First-principles data

Crystal, Space group, System, Method, Result, experiment
Na2ZnSiO4, Pc, -, HSE, computed direct band gap 5.23 eV; density 3.35 g cm⁻³; energy above the convex hull of competing phases -25 meV per atom, density 3.4 g/cm³ (single crystal)
LiBi₄S₇, P3̄m1, -, r²SCAN+rVV10, bulk modulus 37 GPa, -
Zr₈OsW₁₅O₆₄, R3, -, HSE, computed E_gap 2.41 eV, -
V2O5, C2/m, -, r²SCAN+D4, density 3.42 g cm⁻³, "V2O5 (rhombic, Pmmn): density 3.357 g/cm³ (291 K)"
RbK2GaO(O2)2, Cmc21, -, r²SCAN, mean atomic volume 17.1 Å³/atom, -
LiY₂SbO₆, P2₁/c, "ion: Cu, by: interstitial, directions: 1", a learned potential (on structures that it relaxed and DFT didn't), MLFF-predicted migration energy Em of Cu_i along the easiest route 1.49 eV, -
MgPS₃F, R3̄, -, r²SCAN+rVV10, bulk modulus 26 GPa, -
Y₂FeOs₃Si₄, P4̄m2, "neutral Y vacancy (V_Y), under yttrium-rich conditions", r²SCAN, energy of formation 4.88 eV, -
MoReO₆, P4/mmm, -, r²SCAN, computed E_gap 0.00 eV, -
TiSn₆O₈, F4̄3m, -, HSE, computed E_gap 2.44 eV, -
W₇Tc₅Zn₂Si₂₂, P4/mmm, -, r²SCAN, modulus of rigidity 187 GPa; Young's modulus (Y) 441 GPa, -
CF-type CaAl₂O₄, -, -, HSE, computed E_gap 6.76 eV, -
TiRu4Ga5, P4/nmm, -, r²SCAN, magnetic moment per atom 0.00 Bohr magnetons per atom, -
GaCrMo2O8, Cm, -, r²SCAN+U, mean atomic volume 12.3 Å³/atom, -
Li₃Cu(C₆H₄O₃N)₄·4H₂O, P1, -, r²SCAN+D4, modulus of rigidity 9 GPa; Young's modulus (Y) 23 GPa, -
KSc₉Mg₉B₃₀, P31m, -, r²SCAN+rVV10, density 2.67 g cm⁻³; energy above the convex hull of competing phases 38 meV per atom; atomisation energy per atom 5.53 eV/atom; Fermi-level density of states 0.21 per eV per atom, -